Task: estimate the PBE result for MgCu2-type dysprosium dialuminide (remark: not the ground state).
Answer: E$_{f}$ -0.51 eV per atom

Task: estimate the SCAN result for ordered In$_{0.25}$Ga$_{0.75}$Sb in P3m1 (remark: doubtful: it includes the strain energy of another functional's geometry).
Answer: E$_{f}$ -0.14 eV per atom